DFT results

Ba2F2BrI (space group P4mm), neutral F interstitial, 24-atom cell | r2SCAN+D3(BJ)-ATM | computed widest DOS gap near the Fermi level E$_F$ 3.846 eV | computed gap between the highest occupied and lowest unoccupied levels 0.000 eV
rhombohedral BaF$_6$Ti (space group #166), (11$\bar{2}$0)-oriented surface, 11.1 Å film | HSE06 | surface energy per unit area 0.20 J m⁻²
rhombohedral Ag$_3$AuSe$_2$ (space group #155), (10$\bar{1}$0)-oriented surface, 8.4 Å film | LDA | VBM depth below vacuum 5.63 eV
Mg2Hg2SeS3 (space group Pm) | PBEsol | B$_0$ 55 GPa
tetragonal Nb$_4$RhTi$_4$ (space group #139), tantalum replacing niobium, 1 in 12 | r2SCAN+SOC | near-Fermi-level density of states (DOS, window half-width ≈ 0.4 eV) 1.284 states/eV per atom
CuGe2As3 (space group Cm), S substituting for As (next to 2 Cu and 2 Ge), 1 in 15 | r2SCAN+SOC (remark: doubtful: it includes the strain energy of another functional's geometry) | substitution energy E$_{sub}$ -0.06 eV
orthorhombic ordered GaAs$_{0.125}$Sb$_{0.875}$ (space group #38), neutral native arsenic interstitial, 32-atom cell | HSEsol | computed widest DOS gap near the Fermi level E$_F$ 0.326 eV | computed gap between the highest occupied and lowest unoccupied levels 0.326 eV | net spin magnetisation per cell 1 Bohr magnetons | largest atomic spin magnetic moment 0.312 Bohr magnetons
monoclinic Ca$_3$Ga$_3$Ni$_2$ (space group #12) | HSEsol | computed band-gap energy 0.00 eV